DFT results

crystal & space group & case & theory & remark & substitution energy E$_{sub}$ [eV] \\
\hline
Sc$_{7}$CBr$_{12}$ & No. 146 & Br-site I (I$_{Br}$) (site 3 of 4), 1 out of 24 & PET-MAD-S 1.6 (machine-learned potential) & - & 0.82 \\
stannite-type Cu$_{2}$ZnSnSe$_{4}$ & - & Se-site Si (Si$_{Se}$), 1 out of 16 & TM & doubtful: it includes the strain energy of another functional's geometry & 2.18 \\
SnSi7Ge8 & P-4m2 & Pb substituting for Si (site 3 of 4), 1 in 14 & SevenNet-0 (machine-learned potential) & - & 1.10 \\
CdFeC$_{2}$O$_{6}$ & No. 148 & C-site B (B$_{C}$), 1 out of 8 & PBEsol & doubtful & -3.37 \\
Zr$_{5}$Ge$_{4}$ & No. 193 & Zr-site Mo (Mo$_{Zr}$) (8-fold site), 1 out of 20 & optB88-vdW & doubtful: it includes the strain energy of another functional's geometry & 1.06 \\
Hf$_{3}$ZrRh$_{2}$ & No. 99 & Zr-site W (W$_{Zr}$), 1 out of 4 & HSE06 & - & 1.29 \\
hcp Mg & No. 194 & substitutional Sn (Sn$_{Mg}$), 1 out of 36 & r²SCAN+D3(BJ) & doubtful: it includes the strain energy of another functional's geometry & -0.43 \\
Zr$_{3}$N$_{2}$ & No. 12 & Zr-site Ti (Ti$_{Zr}$) (site 1 of 2), 1 out of 21 & PBEsol & - & 0.51 \\
NiTa$_{2}$O$_{6}$ & No. 136 & Ni-site Ti (Ti$_{Ni}$), 1 out of 4 & r²SCAN+rVV10 & - & -3.35 \\
baddeleyite-type TaNO & - & N-site Sb (Sb$_{N}$), 1 out of 16 & TM & doubtful: it includes the strain energy of another functional's geometry & 8.69 \\
NaBH$_{3}$ & No. 2 & Na-site Li (Li$_{Na}$), 1 out of 12 & PBEsol & - & -0.02 \\
Pt$_{3}$In$_{2}$ & No. 194 & In-site Sn (Sn$_{In}$) (site 1 of 3), 1 out of 16 & r2SCAN & - & 0.24 \\
3R-NbSe$_{2}$ & - & Se-site S (S$_{Se}$) (site 1 of 2), 1 out of 32 & r²SCAN+SOC & doubtful: it includes the strain energy of another functional's geometry & -0.50 \\
Ga$_{6}$P$_{4}$AsSb & No. 6 & As-site Si (Si$_{As}$), 1 out of 4 & BEEF-vdW & doubtful: it includes the strain energy of another functional's geometry & 0.98 \\
Co$_{2}$Al$_{3}$Si & No. 227 & Co-site Pd (Pd$_{Co}$), 1 out of 8 & BEEF-vdW & - & 0.70 \\
BaSr$_{4}$InAl$_{5}$ & No. 187 & Al-site Ga (Ga$_{Al}$) (3-fold site), 1 out of 20 & HSE06 & doubtful: it includes the strain energy of another functional's geometry & -0.44 \\
LaNiAuSn$_{2}$ & No. 67 & Sn-site Bi (Bi$_{Sn}$) (5-fold site), 1 out of 12 & HSE06 & - & 0.34 \\
LaCoPdSb$_{2}$ & No. 67 & Co-site Fe (Fe$_{Co}$), 1 out of 6 & r2SCAN & - & 0.93 \\
Pd$_{5}$Al$_{2}$ & No. 15 & Pd-site Ag (Ag$_{Pd}$) (12-fold site), 1 out of 20 & LDA & doubtful: it includes the strain energy of another functional's geometry & 0.65 \\
LaRuSbO$_{6}$ & No. 149 & Ru-site Bi (Bi$_{Ru}$), 1 out of 6 & HSE06 & - & 1.77 \\
CdHg$_{2}$Zn$_{3}$S$_{6}$ & No. 156 & Zn-site Ga (Ga$_{Zn}$) (site 1 of 3), 1 out of 12 & optB88-vdW & doubtful: it includes the strain energy of another functional's geometry & 0.81 \\
Pb$_{5}$SSe$_{4}$ & No. 87 & Pb-site Sb (Sb$_{Pb}$) (next to 2 S and 4 Se), 1 out of 15 & BEEF-vdW & doubtful: it includes the strain energy of another functional's geometry & 1.44 \\
3R-MoS$_{2}$ & No. 160 & Mo-site Bi (Bi$_{Mo}$), 1 out of 12 & rVV10 & - & 5.35 \\
Sc$_{2}$Zn$_{2}$O$_{5}$ & No. 160 & Sc-site Hf (Hf$_{Sc}$) (5-fold site), 1 out of 8 & r²SCAN+rVV10 & doubtful: it includes the strain energy of another functional's geometry & 1.66 \\